DFT results

| formula | space group | system | method | remark | result |
|---|---|---|---|---|---|
| 4H-SiC | P63mc | In on Si's site, 4H polytype, charge 0, spin 1/2, on the hexagonal site of Si, about C1 symmetry, nucleus: C with 3 Si at 1.85 to 1.86 Å and 1 In at 2.18 Å, with the most spin | PBEsol on HSE06 geometries | - | A_iso(¹³C) 14.7 MHz; b(¹³C) (where A∥ = a + 2b) 17.6 MHz; site spin magnetisation (Voronoi-cell integration) 0.183 electrons |
| Si(110) with a single hydrogen atom chemisorbed on each first-layer silicon atom | - | etch step (*Si)SiF3 + HF(g) → *SiH + SiF4(g) (HF breaking the last Si-Si back bond; once the site has reacted with 2 HF), A_cell = 1.25 nm² | RPBE//r2SCAN+rVV10 | r2SCAN+rVV10 missed its lab check on barriers; may include the relief of strain in an etched pit | reverse barrier from the adsorbed products 4.90 eV |
| an O vacancy in a stack of orthorhombic Hf0.5Zr0.5O2 between TiN(111) electrodes | - | 3.6 Å from the electrode's outer plane at interface 2, in the orthorhombic Hf0.5Zr0.5O2, at a site bonded to 2 Hf + 1 Zr, 6.3×10¹³ per cm² | LAK | one site in one model; far spins add noise; not checked against measurements | defect formation energy for electrons exchanged with the electrode Fermi level, with respect to O2 molecules 6.22 eV; oxygen scavenging energy of this site, with the O ending as an interstitial in the electrode interior (negative = favorable) 7.72 eV; oxygen scavenging energy of this site, with the O filling an existing N vacancy of the electrode (negative = favorable) 1.46 eV; energy to move O from this site to the nearer interface (negative if favorable) 0.43 eV |
| calcium- and niobium-codoped wurtzite GaN, with 33.3% and 16.7% of cation sites occupied, respectively | - | no applied stress, one SQS realization with cell contents Ga24Ca16Nb8N48 | LDA | not checked against measurements | static k value perpendicular to the c-axis at fixed strain 14.59; low-frequency dielectric constant for E ∥ c, clamped cell 15.97 |
| AlN with an amorphous structure | - | reaction Al-N + NH3 → Al-NH2 + H-N of one molecule with one Al-N bond, at one 1.86 Å bond picked for a low product, with the attacked Al bonded to 4 N, and the leaving N to 4 Al at angles of 94°, 101° and 139° to the bond | r2SCAN+rVV10 | this method missed its lab check on reaction energies; a learned potential made the glass; other bonds change too; the search is unsure in glasses with a metal; the attacked bond doesn't fully break; includes a lasting rearrangement of the glass | energy of the product minus that of the free molecule plus the empty glass -0.77 eV |
| gas-phase ion-pair formation e⁻ + AlF3(SMe2) → AlF2(SMe2)⁺ + F⁻ + e⁻ | - | - | ωB97M-V//ωB97X-D3(BJ) | not checked against measurements | reaction threshold energy from thermochemistry at 0 K 9.75 eV |
| amorphous In-Ga-Zn oxide (In:Ga:Zn = 4:2:3) | - | O atom (bonded to 3 In; 2.79 Å from the defect) at interstitial H (charge -1; as a hydroxyl; nearest metals Zn at 2.4 Å, In at 2.6 Å, In at 2.6 Å, In at 3.0 Å and In at 3.0 Å) | HSE06 on r2SCAN geometries | such values missed their lab check; a learned potential made the glass; it may ionize in a larger cell; metals trap two of the electrons, and in HSE06 such forms are almost never as stable as charge +1; includes a lasting rearrangement of the glass | ¹⁷O quadrupole coupling constant (C_Q) 5.82 MHz |
| glassy InGaZnO4 | - | O atom (bonded to 1 Ga and 2 Zn; 2.93 Å from the defect) at an O vacancy (charge 0; the missing O was bonded to 2 Ga and 1 Zn; nearest metals In at 2.1 Å, Zn at 2.1 Å, Ga at 2.2 Å, Ga at 2.9 Å and In at 3.2 Å) | r2SCAN | such values missed their lab check; a learned potential made the glass | ¹⁷O quadrupole coupling constant (C_Q) 5.44 MHz; quadrupolar asymmetry 0.67 |
| o-HfO2 (Pca2₁, polar) | - | film orientation (001), biaxial strain 0%, switching mode uniform, path via Pbcm with O through the cation planes | PBEsol | not checked against measurements | energy barrier to polarisation reversal, ΔEb 172.6 meV per formula unit; spontaneous polarisation along c, taken as half the switched charge 67.7 μC/cm² |
| vapor-phase SiCl2 insertion into a bond of Al(CH3)3 producing Al(SiCl2CH3)(CH3)2 | - | - | ωB97X-D3(BJ) | - | entropy change of the reaction at 298 K and 1 bar -151.1 J/(mol K); ΔZPE of reaction 9.6 kJ mol⁻¹ |
| amorphous In-Zn-O with In:Zn = 1:3 | - | O atom (neighbours Zn at 1.90 Å (which has 4 O), Zn at 2.04 Å (5 O), In at 2.09 Å (5 O), Zn at 2.22 Å (5 O)), quenched structure 2, no defects, broadening of 1 eV, energy axis shifted so the ZnO peak matches experiment | r2SCAN with a full core hole | not checked against measurements; a learned potential made the glass | O K-edge absorption cross section at the 1st of 2 peaks 1.07 Mb; O K-edge XAS peak cross-section (peak 2 of 2) 0.74 Mb |
| gas-phase reaction AlH2Et → AlHEt + H | - | - | r2SCAN-D4//PBE0-D3(BJ) | not checked against measurements | reaction enthalpy for bond cleavage at 298 K 337.0 kJ mol⁻¹ |